| compound | symmetry | case | method | result |
|---|---|---|---|---|
| cubic Ag16CEu6 | Im-3m, #229 | - | PBE+U | max. atomic spin moment ms 6.740 μ_B |
| cubic MnNbO6Sr2 | Fm-3m, #225 | initial space group: Fm-3m | r2SCAN | volume per atom 12.5 Å³/atom |